DFT results

When the reaction Mo((CH3)3CN)2(N(CH3)2)2* → Mo((CH3)3CN)2(N(CH3)2)* + N(CH3)2* on Si-terminated Mo5Si3(110) is calculated with rev-vdW-DF2 (remark: this method missed its lab check; the barrier may be far too high, as the top wasn't joined to the reactant; no saddle, as the path falls straight to the products), the activation energy along the proposed path, from the adsorbed reactant is 0.38 eV and the highest energy on the proposed pathway, relative to the vapor-phase reactant is -1.90 eV.